Simulation summary

[TASK] N_O-F complex near the a-HfO2/a-In2O3 interface, d_int = 0.6 Å (in a-In2O3, from interface #1) (remark: one site in one model; a metastable level in HSE06; the glass itself may hold the carrier; the defect moves or rebonds away from this site; includes a wider rearrangement of the stack; an unsure charge correction; its depth differs with its charge; the same calculation in HSE06 missed its lab check): transition level above valence band of amorphous In2O3 (+3/+2) = 1.54 eV